Computed values

AgZn2GaSe4 (space group #121) by hybrid DFT (HSE06) → calculated bandgap 1.83 eV
LiTiPdAl (space group #216), cell parameters taken from LiZrPdAl by sX-LDA → calculated bandgap 0.34 eV
Li2AgSn (space group #225) by SCAN → calculated bandgap 0.00 eV
BeCd3S4 (space group I-42m) by hybrid DFT (HSE06) → calculated bandgap 2.72 eV